Calculated properties

- Ge4Se3S in P-1, Mn on Ge's site, an ordered alloy, on the 2i site with 1 S + 2 Se neighbours at a mean 2.53 Å: HSE06 (remark: this charge state isn't settled) distance from the Mn atom to its nearest neighbour, S (charge 0) 2.44 Å, displacement of the Mn atom from the lattice site (charge 0) 0.49 Å, distance from the Mn atom to its nearest neighbour, S (charge -1) 2.50 Å, displacement of the Mn atom from the lattice site (charge -1) 0.41 Å